Calculated properties

MnV$_2$TeO$_7$ (#2) | r2SCAN+U | computed least direct gap: 1.43 eV | computed band gap with spin-orbit coupling: 1.37 eV
TlEuMo2O8 (P4/nnc), (101) surface, ending in half a plane of Tl over O | r2SCAN | outer atoms move out from slab middle (Tl): -0.15 Å